Calculated properties

* tetragonal ScSbO4 [I41md, no. 109]: r²SCAN density 5.39 g/cm3, cohesive energy 5.52 eV/atom
* monoclinic rubidium germyl [Cm, no. 8]: r2SCAN+rVV10 density 2.73 g/cm3, E_hull (compound itself excluded from the hull) 23 meV atom⁻¹, cohesive energy 2.56 eV/atom
* fluorite-type platinum dialuminide [Fm-3m, no. 225]: r²SCAN density 8.03 g/cm3, DOS at EF 0.38 per eV per atom; vs expt.: density = 7.963 g/cm³ (X-ray)
* rhombohedral NaMo6Te8 [R-3, no. 148]: r²SCAN density 7.02 g/cm3, E_hull (compound itself excluded from the hull) 12 meV atom⁻¹, cohesive energy 3.91 eV/atom, DOS at EF 0.39 per eV per atom
* cubic Ge2P [F-43m, no. 216]: r²SCAN density 4.45 g/cm3, E_hull (compound itself excluded from the hull) 64 meV atom⁻¹, cohesive energy 3.67 eV/atom, DOS at EF 0.25 per eV per atom
* tetragonal thallium(I) tetrachloroaluminate [I41/a, no. 88]: r²SCAN density 3.50 g/cm3, E_hull (compound itself excluded from the hull) 12 meV atom⁻¹, cohesive energy 3.47 eV/atom
* triclinic iron metagermanate [P-1, no. 2]: r²SCAN density 5.80 g/cm3, E_hull (compound itself excluded from the hull) 59 meV atom⁻¹, cohesive energy 5.03 eV/atom
* monoclinic potassium fluoroselenite [P21/m, no. 11]: r²SCAN density 3.06 g/cm3, E_hull (compound itself excluded from the hull) -31 meV atom⁻¹, cohesive energy 3.64 eV/atom
* tetragonal Cs2Ag2ZrTe4 [P42/mcm, no. 132]: r²SCAN density 5.31 g/cm3, E_hull (compound itself excluded from the hull) -49 meV atom⁻¹, cohesive energy 3.39 eV/atom
* SnSeS [P21/m]: r2SCAN+rVV10 density 5.13 g/cm3, E_hull (compound itself excluded from the hull) 6 meV atom⁻¹, cohesive energy 3.56 eV/atom
* triclinic Cd2B5O9I·H2O [P1, no. 1]: GGA-PBEsol density 4.45 g/cm3
* trigonal Sc2SF2 [P-3m1, no. 164]: GGA-PBEsol density 3.89 g/cm3, DOS at EF 0.43 per eV per atom
* orthorhombic Ba2PbO3 [Immm, no. 71]: r2SCAN+rVV10 density 7.43 g/cm3, cohesive energy 4.95 eV/atom
* POBr3 [R3m]: r2SCAN+rVV10 density 3.14 g/cm3, E_hull (compound itself excluded from the hull) 43 meV atom⁻¹, cohesive energy 2.98 eV/atom; vs expt.: POBr3 (phase not stated): density = 3.428 g/cm³ (90 K)
* orthorhombic strontium bromate [Fdd2, no. 43]: r2SCAN+rVV10 density 4.00 g/cm3, E_hull (compound itself excluded from the hull) 77 meV atom⁻¹, cohesive energy 3.22 eV/atom
* tetragonal Ni4UO5 [I4/m, no. 87]: r2SCAN+U density 8.41 g/cm3, E_hull (compound itself excluded from the hull) 460 meV atom⁻¹, DOS at EF 0.45 per eV per atom
* defect chalcopyrite zinc selenogallate [I-4, no. 82]: r²SCAN density 5.10 g/cm3, E_hull (compound itself excluded from the hull) -26 meV atom⁻¹, cohesive energy 3.24 eV/atom; vs expt.: density = 5.21 g/cm³ (defect chalcopyrite, structure uncertain)
* Th2PaPt4 [I-42d]: GGA-PBE density 15.05 g/cm3, E_hull (compound itself excluded from the hull) 50 meV atom⁻¹, cohesive energy 7.05 eV/atom, DOS at EF 1.09 per eV per atom
* orthorhombic niobium oxydichloride [Pmn21, no. 31]: r2SCAN+rVV10 density 3.71 g/cm3, E_hull (compound itself excluded from the hull) -37 meV atom⁻¹, cohesive energy 5.19 eV/atom
* tetragonal La4Th [I4/m, no. 87]: r2SCAN+rVV10 density 7.58 g/cm3, E_hull (compound itself excluded from the hull) 34 meV atom⁻¹, cohesive energy 4.62 eV/atom, DOS at EF 1.60 per eV per atom
* tetragonal neodymium orthovanadate [I41/amd, no. 141]: r²SCAN density 4.93 g/cm3, E_hull (compound itself excluded from the hull) -252 meV atom⁻¹
* MnCrS2 [Pmmn]: r²SCAN density 4.25 g/cm3, E_hull (compound itself excluded from the hull) 72 meV atom⁻¹, cohesive energy 4.10 eV/atom, DOS at EF 0.51 per eV per atom
* orthorhombic antimony(III) sulfide: r²SCAN density 4.35 g/cm3, E_hull (compound itself excluded from the hull) -55 meV atom⁻¹, cohesive energy 3.09 eV/atom; vs expt.: density = 4.63 g/cm³ (stibnite, calculated from X-ray cell), cohesive energy = 3.12 eV per atom (heats of formation)
* tetragonal Zr2NbGa2 [P4/mbm, no. 127]: r²SCAN density 7.28 g/cm3, E_hull (compound itself excluded from the hull) 50 meV atom⁻¹, cohesive energy 5.25 eV/atom, DOS at EF 0.73 per eV per atom
* KNaAl4Ge2 [P4/nmm]: r²SCAN density 3.00 g/cm3, cohesive energy 3.16 eV/atom, DOS at EF 0.236 per eV per atom
* rhombohedral barium carbonate [R3m, no. 160]: r²SCAN density 4.38 g/cm3, E_hull (compound itself excluded from the hull) 21 meV atom⁻¹, cohesive energy 6.06 eV/atom; vs expt.: BaCO3 (witherite, Pnma): density = 4.308 g/cm³ (299 K, X-ray cell volume)
* allabogdanite (diiron phosphide): r²SCAN density 7.12 g/cm3, E_hull (compound itself excluded from the hull) 7 meV atom⁻¹, cohesive energy 4.56 eV/atom, DOS at EF 0.23 per eV per atom; vs expt.: density = 6.86 g/cm³ (allabogdanite)
* SrNi2P4 [Fddd]: r²SCAN density 4.68 g/cm3, E_hull (compound itself excluded from the hull) -27 meV atom⁻¹, cohesive energy 4.25 eV/atom, DOS at EF 0.34 per eV per atom
* RuZn [P4/nmm]: r²SCAN density 10.23 g/cm3, E_hull (compound itself excluded from the hull) 44 meV atom⁻¹, cohesive energy 3.96 eV/atom, DOS at EF 0.37 per eV per atom
* orthorhombic Pb3Ti2O7 [Cmc21, no. 36]: r2SCAN+rVV10 density 8.44 g/cm3, E_hull (compound itself excluded from the hull) 40 meV atom⁻¹, cohesive energy 5.60 eV/atom
* monoclinic AgRhS2 [P21/m, no. 11]: r²SCAN density 5.90 g/cm3, cohesive energy 4.02 eV/atom
* GeSb2Se4 [R-3m]: r2SCAN+rVV10 density 5.85 g/cm3, E_hull (compound itself excluded from the hull) 30 meV atom⁻¹, cohesive energy 3.17 eV/atom